Simulation summary

Formula, Space group, System, Functional, Surface energy per unit area [J m⁻²]
Fe3Ni, Cmmm, (021) surface, r²SCAN, 2.57
TbB, R-3m, (0001) surface, r²SCAN+D4, 0.94